First-principles data

Calculations on Fe4Pd3Ni (I4/mmm, tetragonal) with vdW-DF-cx yield a mean density of states in a window of roughly ±0.2 eV centred on EF of 0.638 states/eV per atom, a spin polarization P close to the Fermi level of -55.40 % and a largest local magnetic moment (spin contribution) of 2.795 μB.
With AM05, we obtain for Ni2Cu3 (Immm, orthorhombic) ((100) biaxial strain, ε = +1%) a mean density of states in a window of roughly ±0.2 eV centred on EF of 0.989 states/eV per atom and a largest local magnetic moment (spin contribution) of 0.113 μB.
With TM, we obtain for Ti2S3Te (P3m1) (at 6 GPa) a mean density of states in a window of roughly ±0.2 eV centred on EF of 0.339 states/eV per atom.
With DFT-LDA, we obtain for Hf4Ni3Au (Pm) a mean density of states in a window of roughly ±0.2 eV centred on EF of 0.692 states/eV per atom.
With GGA-PBEsol, we obtain for ordered Sn0.5Ge0.5As (I-42d, tetragonal) a mean density of states in a window of roughly ±0.2 eV centred on EF of 0.310 states/eV per atom.
With DFT-LDA, we obtain for Pd4AuCuSn2 (Pmmm, orthorhombic) ((001) in-plane biaxial strain of -4.5%, no out-of-plane cell relaxation) a mean density of states in a window of roughly ±0.2 eV centred on EF of 0.528 states/eV per atom, an energy relative to the unstrained structure of 86.85 meV atom⁻¹ and a mean in-plane normal stress in the tension-positive convention of -23.02 GPa.
With GGA-PBEsol, we obtain for RuAg3Cu4 (P2/m) a mean density of states in a window of roughly ±0.2 eV centred on EF of 0.417 states/eV per atom, a Hill-averaged shear modulus GH of 56.22 GPa, a Young's modulus E in the Hill approximation of 151.1 GPa, an isotropic Poisson ratio (VRH) of 0.344, a polycrystalline longitudinal sound velocity of 4.794 km/s and a polycrystalline shear wave velocity of 2.339 km/s.
With rev-vdW-DF2, we obtain for SrLi2Au2Al2 (R-3m) a mean density of states in a window of roughly ±0.2 eV centred on EF of 0.457 states/eV per atom.
Calculations on Zr3SiAs (Cmcm, orthorhombic) with HSE yield a mean density of states in a window of roughly ±0.2 eV centred on EF of 0.499 states/eV per atom.
Calculations on Hf4ZrN4 (I4/m, tetragonal) with r²SCAN yield a mean density of states in a window of roughly ±0.2 eV centred on EF of 0.408 states/eV per atom.
With GGA-PBEsol, we obtain for Co7Al (Fm-3m, cubic) a mean density of states in a window of roughly ±0.2 eV centred on EF of 1.321 states/eV per atom, a spin polarization P close to the Fermi level of -62.19 %, a Hill-averaged shear modulus GH of 91.10 GPa, a Young's modulus E in the Hill approximation of 240.3 GPa, a single-crystal elastic constant C11 of 284.6 GPa and a single-crystal elastic constant C12 of 189.8 GPa.
Calculations on ordered FeIn0.2Al0.8 (P4/mmm, tetragonal) with DFT-LDA yield a mean density of states in a window of roughly ±0.2 eV centred on EF of 1.208 states/eV per atom, a spin polarization P close to the Fermi level of -56.99 % and a largest local magnetic moment (spin contribution) of 1.762 μB.
Calculations on TaFe2P2 (P-3m1, trigonal) with rSCAN yield a mean density of states in a window of roughly ±0.2 eV centred on EF of 0.895 states/eV per atom.
With HSE, we obtain for Zr6CSb (R-3, rhombohedral) a mean density of states in a window of roughly ±0.2 eV centred on EF of 0.324 states/eV per atom, a Hill-averaged shear modulus GH of 61.85 GPa, a Young's modulus E in the Hill approximation of 157.7 GPa, a single-crystal elastic constant C11 of 201.6 GPa, a single-crystal elastic constant C12 of 69.20 GPa and a single-crystal elastic constant C13 of 75.29 GPa.
With vdW-DF-C09, we obtain for Ge3TeSSe4 (P3m1, trigonal) a mean density of states in a window of roughly ±0.2 eV centred on EF of 0.336 states/eV per atom.
With r²SCAN, we obtain for VNb2CN2 (P-3m1, trigonal) (keeping the TaNb2CN2 lattice) a mean density of states in a window of roughly ±0.2 eV centred on EF of 0.611 states/eV per atom, a spin polarization P close to the Fermi level of 51.93 % and a largest local magnetic moment (spin contribution) of 1.950 μB.